Compound & Space group & Case & Method & Remark & Result \\
\hline
4H-SiC(000-1), with one H on each top C atom & - & etch step (*Si)3CH + HF(g) → (*Si)3CF + H2(g) (HF replacing H), 0.98 nm² cell & r²SCAN+rVV10 & on the hexagonally stacked one of this polytype's two terraces; charges from the smooth valence density & Bader charge of the reacting C atom at the transition state -1.83 e; Bader charge of the reacting F atom at the transition state -0.69 e \\
adsorbed MoF$_{5}$ on the Si-terminated tetragonal-phase MoSi$_{2}$(112) slab with a preadsorbed N(CH$_{3}$)$_{2}$ coverage of 3.2 nm⁻² & - & A = 1.24 nm² & rev-vdW-DF2 & an adsorbed state may be short-lived; it may split as it lands & net Bader charge of the adsorbate -1.94 e; work-function difference between the surface with and without the adsorbate 0.60 eV; highest-frequency harmonic mode of the adsorbate 604 cm^-1 \\
clean Ru(0001) & - & band of the in-plane vibration of H bonded to three Ru (mixed with the up-and-down vibration of H bonded to three Ru; the higher in wavenumber of 2 such; one mode per cell) at the reacting site before the step SiH3* → SiH2* + H* (earlier: SiH4 dissociates at its bond to H), simulation cell of 1.0 nm² & GGA-PBEsol & such values missed their lab check in r2SCAN+rVV10; other bonds also changed, which the equation doesn't show & harmonic frequency ω 784 cm^-1 \\
clean Re(0001) & - & ordered monolayer of the thiol C8H18S (R-SH → RS* + ½ H2, R = octyl), packing density 4.36 molecules/nm², 2 per supercell & r²SCAN+rVV10 on rev-vdW-DF2 geometries & not checked against measurements & ΔE$_{rxn}$ per molecule (vs uncoated surface + gas, negative if favourable) -2.82 eV; substrate workfunction (WF) before SAM deposition 5.17 eV \\
amorphous Ga-Zn mixed oxide with a molar Ga-to-Zn ratio of 1:2 & - & O atom (neighbours Zn at 1.93 Å (which has 4 O), Zn at 2.02 Å (4 O), Zn at 2.04 Å (4 O), Ga at 2.11 Å (5 O)), 1 eV broadening applied, energies calibrated with the experimental ZnO peak, for defect-free quenched realization 7 after reorganising to a lower-energy structure & r²SCAN with half a core hole & not checked against measurements; a learned potential made the glass & absolute height of the 1st of 4 peaks in the oxygen K-edge absorption spectrum 0.79 Mb; O K-edge absorption cross section at the 2nd of 4 peaks 0.96 Mb; O K-edge XANES intensity at the top of peak 3 of 4 (as a cross section) 0.97 Mb; peak absorption cross section σ$_{peak}$ at the oxygen K edge (4th peak out of 4) 0.74 Mb \\
initially clean Al(111) with 14.5 F atoms added per nm² & - & recoil ejection of F from the surface, T = 0 K, cell area A = 0.83 nm², outward recoil ⊥ surface, outermost F bound to 1 surface Al & r²SCAN molecular dynamics & this method missed its lab check on differences between elements' cohesive energies; may be off, as the trajectory didn't conserve energy well; from the kinematics of one elastic head-on hit from behind, so not a sputtering threshold & E$_{min}$ for He ions to deliver the threshold recoil 14.8 eV; E$_{min}$ for Ne ions to deliver the threshold recoil 8.53 eV; E$_{min}$ for Ar ions to deliver the threshold recoil 9.75 eV; E$_{min}$ for Kr ions to deliver the threshold recoil 14.1 eV; E$_{min}$ for Xe ions to deliver the threshold recoil 19.3 eV; knock-on threshold (incident electron energy) 69.1 keV \\
diffusion of the Si vacancy along the coincidence interface of B20 CoSi(001) with Ta-terminated WC-type TaN(0001) & - & near-coincidence 8:21 cell, rotated through 0°, TaN layer under -0.5% and -1.5% in-plane strain & r²SCAN & this method missed its lab check; an idealized interface; the host has moments that may be an artifact; not relaxed in its magnetic state; r2SCAN probably overstates its magnetism; the interface was relaxed in a higher electronic state & segregation energy referenced to the identical defect in bulk CoSi (negative values favor segregation) -1.53 eV \\
Y- and Cl-doped o-Hf$_{0.5}$Zr$_{0.5}$O$_{2}$ (Pca2₁), Y on 6.25% of cation sites and Cl on 3.12% of anion sites & - & cell and ions relaxed to zero stress, single Hf$_{15}$Zr$_{15}$Y$_{2}$O$_{62}$Cl$_{2}$ SQS cell, single-domain state, 1 along the long axis, 3 along P measured from the fluorite phase & r²SCAN & not checked against measurements & C$_{44}$ 84 GPa; C$_{55}$ 82 GPa; C$_{66}$ 116 GPa \\
wurtzite GaN & P63mc & S on N's site next to interstitial F, charge 0, Cs symmetry, local vibrational mode: the highest of 7, mostly of atoms other than the defect's F & PBEsol at r²SCAN's lattice & - & harmonic frequency ω 764 cm^-1 \\
isolated Co adatom on Au(111) under 1.5% biaxial tensile strain & - & - & RPBE & not checked against measurements & ΔE$_{hop}$, easy direction 0.079 eV; adatom–substrate atom exchange barrier 0.348 eV \\
[Cr(C$_{3}$H$_{4}$N$_{2}$)(H$_{2}$O)$_{5}$]³⁺(aq) + C$_{3}$H$_{4}$N$_{2}$(aq) ⇌ [Cr(C$_{3}$H$_{4}$N$_{2}$)$_{2}$(H$_{2}$O)$_{4}$]³⁺(aq) + H$_{2}$O & - & ligand, in any protonation state: imidazole & r²SCAN-D4/SMD//B3LYP-D4 with no outer waters & the same calculation in ωB97M-V/SMD missed its lab check; the method's mean absolute error on like measurements is 10.1 log units & log stability constant (log₁₀ K) at 25 °C 7.0 \\
the aqueous oxidation of the Si-Si bond of SiF3-SiH(SiH3)2 (a cluster model of silicon) by HO2⁻ & - & 3 further explicit waters, etchant at 1 mol/L, a second alternative to the lowest path found, multistep oxidation & LC-ωPBE-D3(BJ)/SMD//B3LYP-D4 & this method missed its lab check; rough, as a constrained structure stands in for a saddle & Gibbs free energy barrier at 25 °C (largest rise from the reactants or any preceding minimum) 76.6 kJ mol⁻¹ \\
Ir(C$_{2}$H$_{4}$)$_{2}$(acac) adsorbed on Ir(111) precovered with 7.4 O per nm² & - & 1.61 nm² cell, acac: acetylacetonate & RPBE//rev-vdW-DF2 & the same calculation in rev-vdW-DF2 missed its lab check on clean surfaces & ΔE$_{ads}$ (negative for stable adsorption) 1.66 eV \\
ordered Hf$_{0.5}$Zr$_{0.5}$O$_{2}$ & Pc, No. 7 & Al–Sc complex (Al$_{\mathrm{Hf}}$–Sc$_{\mathrm{Hf}}$), polar orthorhombic phase, Hf and Zr in alternate (001) planes, charge -1, spin 1/2, about C1 symmetry, nucleus: Hf with 7 O at 2.03 to 2.31 Å, 4.81 Å from the atom with the most spin & DD-PBE0 on HSE06 geometries & this charge is never the stable one & integrated spin magnetization in the atom's Voronoi volume 0.001 electrons \\
α-Al2O3 & R-3c & Cl on O's site next to Ga on Al's site, charge +2, spin 1/2, about C1 symmetry, nucleus: O with 3 Al at 1.87 to 2.04 Å and 1 Ga at 2.11 Å, 2.64 Å from the atom with the most spin & r²SCAN on HSE06 geometries & - & integrated spin magnetization in the atom's Voronoi volume 0.033 electrons \\
layer of (001)-oriented m-HfO$_{2}$ with an amorphous SiO$_{2}$ underlayer & - & O atom (bonded to 1 H at 0.98 Å, 1 Si at 1.68 Å and 1 Hf at 2.33 Å; bonded to the added H; 1.5 Å into the amorphous SiO2 from the interface) at an O vacancy with added 2 H (charge +4; 0.1 Å into the amorphous SiO2 from the interface) in a stack & HSE06 ΔSCF & atoms' shifts narrowly missed their lab check; one small model of the interface; the passivant doesn't stay bonded at the defect & XPS binding-energy shift of O 1s from the same atom's defect-free value 4.23 eV \\